DFT results

Gd2 O7 Si2 in C2/m, No. 12; PET-OMat-S (machine-learned potential) (remark: without LO-TO splitting); highest optical phonon frequency at Γ: 1037 1/cm
As2 Ga4 N1 Sb1 in I-42m, No. 121; DD-RSH-CAM+SOC; calculated smallest valence-to-conduction band gap at the same k-point: 0.880 eV
As1 Cu1 Ga2 S2 in I-4m2, No. 119, +1% [100] uniaxial strain; PBEsol+D3(BJ); strain energy per atom: 0.605 meV atom⁻¹; σ (uniaxial, tension positive): 1.027 GPa
Sr2CaInO in P4/mmm; HSE12s; shear modulus (VRH average): 32.99 GPa; Hill-averaged Young's modulus: 79.19 GPa; single-crystal elastic constant C11: 69.86 GPa; single-crystal elastic constant C12: 19.22 GPa; single-crystal elastic constant C13: 33.85 GPa; single-crystal elastic constant C33: 92.68 GPa
P1 Zn2 Zr6 in P-62m, No. 189; PET-MAD-S 1.6 (machine-learned potential); E_form: -0.5 eV/atom
Ge7 Si1 in Cm, No. 8, +2.25% [100]/[010] shear strain; Tersoff (force field) (remark: without LO-TO splitting); highest optical phonon frequency at Γ: 423 1/cm
Ge2 O1 in P-3m1, No. 164; SevenNet-l3i5 (machine-learned potential) (remark: doubtful: it relaxed to a cell whose proportions differ from the given one's by over 8%); volume: 14 A^3/atom
Bi1 In2 S6 Sb1 in Pmn2_1, No. 31, -0.75% isotropic strain within the (100) plane; GW (G₀W₀@HSE06); calculated band gap: 2.5 eV
Al2 Bi1 Na1 O6 in R3, No. 146; HSE06 hybrid DFT; calculated band gap: 2.2 eV
Co2 Pd1 Pt5 in I4/mmm, No. 139, +1.2% [001] uniaxial strain; r²SCAN+rVV10; net magnetization: 0.8 μ_B/atom
HfPd2Zn in P63/mmc; PET-MAD-S 1.6 (machine-learned potential) (remark: without LO-TO splitting); highest optical phonon frequency at Γ: 228 1/cm
Ru1 Ti3 in Immm, No. 71, constrained to the Zr3Ru lattice; DFT (PBEsol); lowest optical phonon frequency at Γ (imaginary shown as negative): 80.23 1/cm